formula & space group & theory & result & lab value \\
\hline
ErMnFe₄ & F4̄3m, No. 216 & PBEsol & D_calc 9.386 g/cc; mean nearest-neighbour (NN) spacing 2.533 Å; length of lattice vector a 6.806 Å; average Fe-site bond length (6 nearest neighbors) 2.406 Å & - \\
TiO₂ & R3m, No. 160 & r2SCAN+D3(BJ) & D_calc 3.925 g/cc; mean nearest-neighbour (NN) spacing 1.992 Å; length of lattice vector a 2.859 Å; c lattice constant 14.31 Å; average Ti-site bond length (6 nearest neighbors) 1.992 Å & TiO2 (phase not stated): density 4.25 g/cm³ (theoretical density) \\
V4Co4SiGe3 & P-43m & HSE06 & D_calc 7.163 g/cc; mean nearest-neighbour (NN) spacing 2.336 Å; length of lattice vector a 5.416 Å; average distance between Ge and its 4 nearest neighbours 2.355 Å; average distance between Si and its 4 nearest neighbours 2.317 Å & - \\
KCdYF₆ & P312, No. 149 & r2SCAN & D_calc 3.573 g/cc; mean nearest-neighbour (NN) spacing 2.244 Å; length of lattice vector a 5.995 Å; c lattice constant 5.293 Å; average K-site bond length (6 nearest neighbors) 2.682 Å & - \\
Rh₃P₃I₄Cl₂ & Cm, No. 8 & r2SCAN+D3(BJ) & D_calc 5.620 g/cc; mean nearest-neighbour (NN) spacing 2.384 Å; length of lattice vector a 6.293 Å; length of lattice vector b 10.92 Å; c lattice constant 8.438 Å; lattice parameter β (conventional cell) 93.03 degrees & - \\
MoAlSi & Fdd2, No. 43 & r2SCAN & D_calc 5.894 g/cc; mean nearest-neighbour (NN) spacing 2.567 Å; length of lattice vector a 4.744 Å; length of lattice vector b 8.730 Å; c lattice constant 8.218 Å; average Mo-site bond length (10 nearest neighbors) 2.678 Å & - \\
La₂Rh₄Zn₅In & Cmmm, No. 65 & r2SCAN & D_calc 8.615 g/cc; mean nearest-neighbour (NN) spacing 2.677 Å; length of lattice vector a 5.492 Å; length of lattice vector b 9.575 Å; c lattice constant 8.292 Å; average distance between Zn and its 8 nearest neighbours 2.675 Å & - \\
MgSnO₃ & Pnma, No. 62 & PBEsol & D_calc 5.747 g/cc; mean nearest-neighbour (NN) spacing 2.042 Å; length of lattice vector a 5.409 Å; length of lattice vector b 7.738 Å; c lattice constant 5.275 Å; average Mg-site bond length (8 nearest neighbors) 2.388 Å & - \\
In₅AlP₄As₂ & P3m1, No. 156 & r2SCAN & D_calc 4.710 g/cc; mean nearest-neighbour (NN) spacing 2.528 Å; length of lattice vector a 4.170 Å; c lattice constant 20.48 Å; average As-site bond length (4 nearest neighbors) 2.604 Å & - \\
SnCu & R3̄m, No. 166 & r2SCAN & D_calc 8.130 g/cc; mean nearest-neighbour (NN) spacing 2.744 Å; length of lattice vector a 3.298 Å; c lattice constant 11.85 Å; shortest distance between tin and a neighbouring atom 2.744 Å & - \\
BaSrO4 & Cmmm & r2SCAN & D_calc 5.204 g/cc; mean nearest-neighbour (NN) spacing 1.870 Å; average distance between Ba and its 10 nearest neighbours 2.700 Å; average distance between Sr and its 10 nearest neighbours 2.699 Å & - \\
SnSe₂ & P2₁, No. 4 & r2SCAN & D_calc 4.520 g/cc; mean nearest-neighbour (NN) spacing 2.551 Å; length of lattice vector a 6.337 Å; length of lattice vector b 10.93 Å; c lattice constant 6.633 Å; lattice parameter β (conventional cell) 117.8 degrees & SnSe2 (trigonal, P-3m1): density 6.01 g/cm³ \\
In₂GaAlP₄ & I4̄, No. 82 & r2SCAN & D_calc 4.085 g/cc; mean nearest-neighbour (NN) spacing 2.417 Å; length of lattice vector a 5.691 Å; c lattice constant 11.30 Å; average distance between In and its 4 nearest neighbours 2.551 Å; average distance between Ga and its 4 nearest neighbours 2.372 Å & - \\
CrP & Cmcm, No. 63 & PBEsol & D_calc 6.004 g/cc; mean nearest-neighbour (NN) spacing 2.232 Å; length of lattice vector a 2.968 Å; length of lattice vector b 7.951 Å; c lattice constant 3.889 Å; average P-site bond length (2 nearest neighbors) 2.261 Å & CrP (Pnma): density 5.49 g/cm³ (theoretical density) \\
CsRbThPbS₄ & P2/m, No. 10 & r2SCAN & D_calc 5.207 g/cc; mean nearest-neighbour (NN) spacing 2.983 Å; length of lattice vector a 7.499 Å; length of lattice vector b 4.279 Å; c lattice constant 8.162 Å; lattice parameter β (conventional cell) 106.9 degrees & - \\
InAsO₄ & I4₁/a, No. 88 & HSE06 & D_calc 6.454 g/cc; mean nearest-neighbour (NN) spacing 1.778 Å; length of lattice vector a 4.816 Å; c lattice constant 11.26 Å; average In-site bond length (8 nearest neighbors) 2.297 Å & - \\